Simulation summary

DFT (r2SCAN) gives CuSi23O48 in C2 (remark: the magnetic order is undecided) a highest magnetic moment on any atom of 1.12 Bohr magnetons, a magnetization of 0.04 T and an energy by which FM order is favored over the best competing order of 0.0 meV per magnetic atom. DFT (r2SCAN) gives Ta₃Mg₅N₈ in No. 12 a rigidity modulus of 157 GPa and an E of 377 GPa. r2SCAN+rVV10 predicts that Sc₆Te₂Se in No. 12 has a heat of formation of -1.02 eV atom⁻¹. r2SCANh predicts that Zr₇GeO₈Se₈ in No. 146 has a heat of formation of -2.38 eV atom⁻¹. G₀W₀@r2SCAN (with r2SCAN's spin-orbit coupling added) predicts that SrNb2O4 in Pbcm has a calculated lowest direct energy gap at the G0W0 level including spin–orbit interaction of 2.18 eV and a calculated energy difference between the lowest direct and fundamental quasiparticle gaps (G₀W₀ including spin–orbit coupling) of 0.33 eV. DFT (r2SCAN) predicts that the (112̄0) SnInLi₅ surface in No. 160 has a vacuum work function of 3.62 eV. DFT (r2SCAN) predicts that the (001) TlPt₃As surface in No. 99 has a r²SCAN adsorption energy of OH of 0.58 eV, a r²SCAN adsorption energy of OOH of 3.86 eV and a r2SCAN adsorption energy difference (OH minus OOH) of -3.281 eV. DFT (r2SCAN) predicts that the (101̄2) InBeLa₃S₇ surface in No. 173 (remark: may be polar) has a specific surface energy of 0.57 J/m2.